DFT results

With r²SCAN, we obtain for the Au-Zn-Al compound Au2Zn2Al in #36 a theoretical band gap with spin-orbit coupling of 0.00 eV.
With r²SCAN, we obtain for the copper telluride Cu3Te4 in #12 a theoretical band gap with spin-orbit coupling of 0.00 eV.
With r²SCAN, we obtain for the Ta-Nb-Mo compound Ta2Nb3Mo4 in #164 a theoretical band gap with spin-orbit coupling of 0.00 eV.
Calculations on the Ni-Cu-Au compound NiCu6Au12 in #148 with r²SCAN yield a theoretical band gap with spin-orbit coupling of 0.00 eV.